formula & space group & case & method & remark & result \\
\hline
Zn4 on θ-TaN(0001) terminated by a full NH layer in place of the next N & - & lowest form found, unreacted with the surface & RPBE & the same calculation in r2SCAN+rVV10 missed its lab check; a larger cell may hold a lower, longer shape; a cluster changed between flat and heaped in this method; an idealized termination & average adatom–adatom binding energy per atom of the cluster, isolated-adatom reference (positive = attractive) 0.11 eV; formation energy per atom with respect to bulk metal 0.62 eV; average energy per atom needed to remove all atoms of the cluster from the surface to vacuum as free atoms 0.12 eV \\
shorted capacitor of polar (Pca21) Hf0.5Zr0.5O2 (001) on Ti-ended TiN(111) and under Mo(110) & - & 8 cation planes thick, ordered alloy, rock-salt TiN and bcc Mo strained to fit the film, abrupt single-domain model, polarization counted from cubic fluorite, polarized away from the top interface & RPBE on r²SCAN+rVV10 geometries & the same calculation in HSE06 missed its lab check; the film became distorted at an interface & n-type Schottky barrier with polarisation pointing away from the interface 1.32 eV; n-type SBH (polarization into the interface) 0.32 eV; hole barrier Φ$_h$ at the interface with negative bound polarization charge 2.79 eV; Φ$_p$ (P pointing toward the interface) 3.79 eV \\
Si(100)-(2×1), with one NH2 and one H on each dimer, and every NH2 on the same side of the row & - & band of the C-H stretch of CH2 bonded to C and N (the higher in wavenumber of 2 such; 3 modes per cell) at the reacting site after the step N-H* + Hf(NEtMe)4 → N-Hf(NEtMe)3* + HNEtMe, 1.2 nm² cell & r²SCAN+rVV10 & the product may have lower forms & average length of the bonds undergoing the stretching vibration 1.099 Å; longitudinal Cartesian force constant between the bonded atoms 28.0 eV/Å² \\
diffusion of Mn along the (10$\bar{1}$2)[1$\bar{2}$10] symmetric tilt GB in hcp Ru & - & - & GGA-PBEsol & the same calculation in r2SCAN missed its lab check; may depend on the cell's width & activation energy in the easiest direction minus the bulk value -1.44 eV; E$_a$,gb(min) − E$_a$,bulk + ΔE$_{seg}$ -1.97 eV \\
fluorinated ($\bar{1}$11)-oriented slab of monoclinic HfO$_2$ with 18.3 × 10¹⁴ fluorine atoms per cm² & - & reaction Hf(NH2)2* + 2 F* → Hf vacancy + HfF2(NH2)2(g) at a top Hf atom (originally bonded to 6 F; already out on the surface, 6.3 Å from its lattice site), in a rebuilt form of the surface, 1.31 nm² cell & RPBE//r²SCAN+rVV10 & not checked against measurements; the surface has many rebuilt forms, and lower ones may exist; the surface is metastable, as it has a lower form & E$_{des}$ of the etch product 0.37 eV \\
titanium carbide & #225 & one O atom captured by the Ti monovacancy, O next to 5 Ti and 2 C, host C displaced off the lattice sites & r²SCAN & rough, from a coarse k-mesh & defect relaxation volume -2.7 Å³ \\
zinc-blende GaP & F-43m & Cu on Ga's site, charge 0, spin 1, about C3v symmetry, nucleus: Ga with 4 P at 2.36 to 2.38 Å, 3.81 Å from the atom with the most spin, mean of 6 alike & HSE & sensitive to the k-mesh & atomic spin population (Voronoi partitioning) 0.015 electrons; s-projected spin magnetization within the atom's PAW sphere -0.001 electrons; spin-up minus spin-down p occupation in the atom's PAW sphere 0.010 electrons; d-projected spin magnetization within the atom's PAW sphere 0.009 electrons \\
reactant complex of the gas-phase reaction Al(CH3CH(CH3)O)(CH3)2 + Si(NH2)(OSiH3)3 → Al(CH3CH(CH3)O)(CH3)(NH2) + Si(CH3)(OSiH3)3 & - & singlet; second reactant: a molecular model of an amino group on oxide; surface modeled: silicon oxynitride & ωB97X-D3(BJ) & - & aluminum–carbon distance for the bond that the reaction cleaves 1.97 Å; Al-C Mayer bond order (bond broken by the reaction) 1.16; silicon–nitrogen distance for the bond that the reaction cleaves 1.77 Å; Si-N Mayer bond order (bond broken by the reaction) 1.04; r_Al–N (bond formed during the reaction) 2.04 Å; Mayer bond order of the new Al–N bond made by the reaction 0.56 \\
aminated (001)-oriented monoclinic HfO$_2$ with surface densities of 3.8 nm⁻² for bridging NH$_2$ and 3.8 nm⁻² for bridging OH & - & surface O atom (bonded to H and 2 Hf; accepting an H bond from O; 0.3 Å below the adsorbate-free surface's top heavy atom) beside reacted Cl2 (split into Cl (on Hf) and Cl (on N)), coverage 0.95 per nm² & HSE06 ΔSCF on r²SCAN+rVV10 geometries & its lab check passed, but had no case like this; the surface is metastable, as it has a lower form; other products may be lower & binding energy E$_b$ of the oxygen 1s level with respect to the vacuum level of the surface without adsorbates (calibrated to one measured line) 536.48 eV; O 1s binding energy shift relative to the substrate peak 1.78 eV \\
aqueous reaction with reactants SiH$_2$F(SiH$_3$) and HOCl and products HCl and SiH$_2$F(OSiH$_3$) & - & undissociated molecules at 1 mol/L in pure water, no explicit solvent & DLPNO-CCSD(T)/CBS//B3LYP-D4 plus ωB97M-V/SMD solvation & checked against only a few measurements & G(products) − G(reactants) at 25 °C -455.7 kJ mol⁻¹ \\
reaction Ir(MeCp)(chd)* → Ir(cyclo[CH2CHCHCHCHCH])(MeCp)* + H* on Ir(211) precovered with 5.5 H per nm² & - & 1.82 nm² cell, chd: 1,3-cyclohexadiene & r²SCAN+rVV10//rev-vdW-DF2 & the same calculation in rev-vdW-DF2 missed its lab check on clean surfaces' barriers & apparent activation energy relative to the gas-phase reactant -3.73 eV \\
added carbon atom in amorphous Al$_{60}$Ti$_{40}$ & - & mean over cells, without zero-point energy & r²SCAN & not checked against measurements; a learned potential made the glass & heat of solution per atom at the most favorable site, relative to diamond -1.18 eV \\
a 5-atom Re cluster on a free monolayer of MoS2, with one top S in 16 missing & - & lowest heaped or upright form & r²SCAN+rVV10 & - & shortest Re-Re bond length in the cluster 2.34 Å; nearest-neighbour distance to surface S 2.32 Å; cluster charge by Bader (QTAIM) partitioning 1.23 e; Hirshfeld net spin population N↑ − N↓ of the cluster 0.5 μ_B; E$_{adh}$, frozen free-cluster reference (positive = bound) 9.77 eV \\
monoclinic arsenic telluride & - & Ag$_{i}$, with the pure elements as reservoirs & r²SCAN+rVV10 with HSE06 band edges & a lower state may be missing; not checked against measurements & energy of defect formation with the Fermi level at the gap centre 0.47 eV; thermodynamically stable charge state at E$_F$ = E$_{VBM}$ + E$_g$/2 1 e \\
a-In-Ga-O (cation ratio In:Ga = 1:5) & - & O atom (bonded to 1 In and 2 Ga; 3.73 Å from the defect) at interstitial H (charge -1; as a hydroxyl; nearest metals Ga at 2.3 Å, Ga at 2.7 Å, Ga at 2.7 Å, Ga at 2.7 Å and In at 2.8 Å) & r²SCAN & such values missed their lab check; a learned potential made the glass; metals trap two of the electrons, and in HSE06 such forms are almost never as stable as charge +1; includes a lasting rearrangement of the glass; the sign means little, as η is near 1 & oxygen-17 quadrupolar coupling C_Q -4.48 MHz; quadrupole asymmetry parameter η 0.93 \\
OsAl & #221 & vacancy-mediated migration of Ta, starting from Ta on Os's site and a vacancy of Os, whose lowest pair has Ta moved to Al's site, rich limits set by the pure elements or spontaneous vacancies, ignoring other compounds & optB86b-vdW on r²SCAN geometries & the same calculation in r2SCAN missed its lab check; an upper bound; diffusion in real samples may be far faster & activation energy for diffusion including vacancy formation in the osmium-rich limit 3.92 eV; activation energy for diffusion including vacancy formation in the aluminum-rich limit 3.18 eV \\
amorphous In-Ga-Zn-O (In:Ga:Zn = 1:4:1) & - & O atom (bonded to 3 Ga and 1 Zn; 3.50 Å from the defect) at interstitial H (charge +1; as a hydroxyl; nearest metals Zn at 2.5 Å, Ga at 2.5 Å, Ga at 2.6 Å, Zn at 2.6 Å and Ga at 2.7 Å) & r²SCAN & such values missed their lab check; a learned potential made the glass & oxygen-17 quadrupolar coupling C_Q -3.33 MHz; quadrupole asymmetry parameter η 0.12 \\
near-interface oxygen vacancy in the a-Al$_2$O$_3$/ZnO(11$\bar{2}$0) stack & - & 1.7 Å into the amorphous Al2O3 from interface 1, at a site bonded to 3 Al & HISS & one site in one model; a nearby site is lower; a lower state of another sort isn't counted; a lower structure may be missing; the same calculation in HSE06 missed its lab check & effective correlation energy U_eff at charge state +1 -0.55 eV \\
m-zirconia & - & Ba$_{Zr}$, net spin 2 μB at charge +2 and 1 μB at charge +1 & HISS & the same atoms are lower as another defect; from an extrapolated curve; such values missed their lab check & reorganisation energy λ for q = +2, starting at the q = +1 equilibrium geometry 1.40 eV; Huang-Rhys parameter for charge state +2, from the relaxed geometry of charge state +1 37 \\
Si$_4$O$_5$N$_2$ glass & - & reaction Si-N + HBr → Si-Br + H-N of one molecule with one Si-N bond, at one 1.73 Å bond picked as typical, with the attacked Si bonded to 2 O and 2 N, and the leaving N to 3 Si at angles of 123° and 125° to the bond & rev-vdW-DF2 on r²SCAN+rVV10 geometries & not checked against measurements; a learned potential made the glass & relative energy ΔE of the reactant complex (free gas + empty glass = 0) 0.93 eV \\
lone F ad-atom directly on RuAl(110), with no layer in between & - & - & RPBE & not checked against measurements & E$_{ad}$, free-atom reference (negative for exothermic adsorption) -4.184 eV \\
amorphous SiO2 with 4.1 F per nm² & - & ligand transfer F* + HI → I* + HF, which hands I to a top Si atom (originally bonded to 3 O and 1 F), 1.45 nm² cell & ωB97M-V//r²SCAN+rVV10 with a CCSD(T) cluster correction & not checked against measurements; one patch of a glass that a learned potential made; the surface is metastable, as it has a lower form & E$_{ads}$ before reaction (negative = bound) -0.31 eV; energy change of reaction, separated reactants to products after desorption 0.84 eV; ΔE from separated reactants to adsorbed products, prior to desorption 0.68 eV; product desorption energy 0.16 eV \\
alpha-Al2O3 & R-3c & Zn on Al's site next to interstitial Cu, charge 0, atom: Zn with 6 O at 1.89 to 2.33 Å, part of the defect & r²SCAN & - & ground-state q$_{Bader}$(Zn) 1.32 e \\
pristine (111) facet of Rh & - & ordered monolayer of the carboxylic acid C8H8O2 (R-COOH → RCOO* + ½ H2, R = benzyl), 3.22 molecules per nm², 1 per cell & rev-vdW-DF2 & not checked against measurements & ΔE$_{rxn}$ per molecule (vs uncoated surface + gas, negative if favourable) -1.35 eV; ΔE$_{rxn}$ per unit area (vs uncoated surface + gas, negative if exothermic) -4.3 eV/nm²; work function of the bare surface 5.46 eV \\